First-principles data

CdTl4P4S in R3m
functional: r²SCAN
theoretical density: 6.612 g/cm^3
average nearest-neighbor distance: 2.588 Å
lattice parameter along the a axis: 4.258 Å
c-axis lattice parameter: 52.11 Å
⟨d$_{NN}$⟩ (Tl site, 4-fold coordination): 2.610 Å